Calculated properties

## Ba6Sn2OS in Fm-3m
r²SCAN+rVV10 results
ε_2 at 3 eV excluding the intraband (Drude) term: 9.0
ε_2 at 5 eV excluding the intraband (Drude) term: 3.4

## GaCr3S5 in P1
DFT-r2SCAN results
effective hole mass m_h parallel to [111]: 1.4 m0
hole effective mass m_h* at 34° to the [1−10] axis: 2.5 m0
hole effective mass m_h* at 26° to the [11−1] axis: 2.8 m0

## SrCa6Sn3N2 in Cmmm
DFT-r2SCAN results
ε_2 at 0.5 eV excluding the intraband (Drude) term: 14
ε_2 at 0.75 eV excluding the intraband (Drude) term: 4.6
ε_2 at 1 eV excluding the intraband (Drude) term: 5.6
ε_2 at 1.25 eV excluding the intraband (Drude) term: 7.2
ε_2 at 1.5 eV excluding the intraband (Drude) term: 12
ε_2 at 2 eV excluding the intraband (Drude) term: 11

## Nb14RhGa in Cmmm
DFT-r2SCAN results
volume per atom: 17.5 Å³ per atom

## Na2CuF5 in Imm2
DFT-HSE06 results
calculated smallest direct gap: 3.53 eV

## CaPd2Al3 in Cmcm
DFT-r2SCAN results
ε_2 at 0.5 eV excluding the intraband (Drude) term: 66
ε_2 at 0.75 eV excluding the intraband (Drude) term: 52
ε_2 at 1 eV excluding the intraband (Drude) term: 27
ε_2 at 1.25 eV excluding the intraband (Drude) term: 17
ε_2 at 1.5 eV excluding the intraband (Drude) term: 13
ε_2 at 2 eV excluding the intraband (Drude) term: 14

## V6CoAl in Pm-3
DFT-r2SCAN results
real part of the dielectric constant at a wavelength of 633 nm: -9.7
ε″(633 nm): 34

## TlCd2InCl6 in C2/c
r²SCAN+rVV10 results
indium 5s band centre (filled states only, valence band top at zero): -1.92 eV
number of electrons in occupied 5p states per In atom: 0.9
number of electrons in occupied 3p states per Cl atom: 5.6
chlorine 3p band centre (filled states only, valence band top at zero): -2.62 eV

## MgZrPt2Sb2 in I-42d
DFT-r2SCAN results
dE_g/dP: 55.4 meV/GPa
calculated volumetric deformation potential of the energy gap: -6.76 eV
calculated dE_g^dir/d ln V: -6.76 eV
bulk modulus: 122 GPa

## KAuCl2 in R-3m
r²SCAN+rVV10 results
electron band mass: 0.69 m0

## Fe4NiGe2 in R-3m
DFT-r2SCAN results
minimum Fe–Ge interatomic distance: 2.44 Å
Fe–Fe nearest-neighbor distance: 2.46 Å
minimum Fe–Ni interatomic distance: 2.51 Å

## Li6MgH8 in Fm-3m
r²SCAN with spin–orbit coupling results
magnitude of the valence-band spin splitting: 0.00 meV
linear spin-splitting coefficient for holes: 0.00 eV Å
conduction-band split-off energy: 0.002 eV
SOC-induced conduction-band spin splitting: 0.00 meV
spin-splitting parameter α of the conduction band: 0.00 eV Å

## Ba9Sn3N2 in P-3m1
DFT-r2SCAN results
G: 18.3 GPa
Young's modulus (Y): 44.3 GPa
negative ratio of transverse to axial strain: 0.21
volumetric mass density: 5.26 g/cc
bulk modulus: 25.3 GPa
A_U: 0.07

## Ca2Pt5Ga4 in Fmmm
DFT-r2SCAN results
⟨q_Bader⟩(Ca): 1.48 e
⟨q_Bader⟩(Pt): -1.00 e
⟨q_Bader⟩(Ga): 0.51 e

## Nb2MoGa2 in P4/mbm
DFT-r2SCAN results
number of electrons in occupied 4d states per Nb atom: 4.3
mean energy of the filled niobium 4d states measured from the Fermi level: -2.44 eV
number of electrons in occupied 4d states per Mo atom: 5.2
mean energy of the filled molybdenum 4d states measured from the Fermi level: -2.13 eV
number of electrons in occupied 4s states per Ga atom: 1.0
mean energy of the filled gallium 4s states measured from the Fermi level: -7.53 eV

## CrRuRh2 in I4/mmm
DFT-r2SCAN results
number of electrons in occupied 3d states per Cr atom: 4.9
mean energy of the filled chromium 3d states measured from the Fermi level: -2.24 eV
number of electrons in occupied 4d states per Ru atom: 7.1
mean energy of the filled ruthenium 4d states measured from the Fermi level: -3.15 eV
number of electrons in occupied 4d states per Rh atom: 8.2
mean energy of the filled rhodium 4d states measured from the Fermi level: -3.16 eV

## SiP4H8 in P21/c
r²SCAN+rVV10 results
single-crystal elastic constant C11: 11.5 GPa
single-crystal elastic constant C12: 5.0 GPa
single-crystal elastic constant C13: 4.8 GPa
single-crystal elastic constant C22: 14.1 GPa
single-crystal elastic constant C23: 5.3 GPa
single-crystal elastic constant C33: 11.0 GPa

## Hf8C3P2N3 in P-3m1
DFT-r2SCAN results
CIELAB lightness L*: 81
CIELAB a*: 0.00
color parameter b*: 18
C*_ab: 18

## BaRhAl2 in Cmcm
DFT-r2SCAN results
real part of the dielectric constant at a wavelength of 633 nm: -2.2
ε″(633 nm): 7.7

## TiPd5Ge in P4/mmm
DFT-r2SCAN results
remark: metallic, and in good metals electrons carry most of the heat
κ_e (Wiedemann–Franz, 300 K): 31 W/(m K)
K/μ: 2.47
longitudinal wave speed c_L: 5.23 km s⁻¹
S-wave velocity V_S: 2.68 km s⁻¹
Debye velocity: 3.00 km s⁻¹
θ_D: 359 K
lower limit of lattice thermal conductivity: 0.95 W/(m K)

## Y3Co2Ag in P4/mmm
DFT-r2SCAN results
volume per atom: 20.9 Å³ per atom

## BaCaRh2Si2 in P4mm
r²SCAN+rVV10 results
minimum Rh–Si interatomic distance: 2.37 Å
minimum Ca–Si interatomic distance: 3.09 Å
minimum Ba–Si interatomic distance: 3.36 Å

## Ba2SrBi2 in Ibam
r²SCAN+rVV10 results
K/μ: 2.25
longitudinal wave speed c_L: 2.68 km s⁻¹
S-wave velocity V_S: 1.41 km s⁻¹
Debye velocity: 1.58 km s⁻¹
θ_D: 131 K
lower limit of lattice thermal conductivity: 0.24 W/(m K)

## Sr4ZrTi3O12 in Pmmm
DFT-r2SCAN results
m_e* (DOS): 2.2 m0
effective density of states at the conduction band edge at 300 K: 8.4e+19 per cm³
energy offset of the second conduction band from the first: 0.00 eV
hole effective mass: 2.3 m0
valence-band density-of-states effective mass: 3.8 m0
N_V (300 K): 1.8e+20 per cm³